{"compound": "orthorhombic In₂SiGeO₇", "space_group": "Imma, orthorhombic", "method": "DFT-PBE", "remark": "doubtful: the cell and its end members may not have kept one structure", "E_mix (ref. In₂Ge₂O₇ and In₂Si₂O₇, both Fd-3m) [meV atom⁻¹]": -2.360}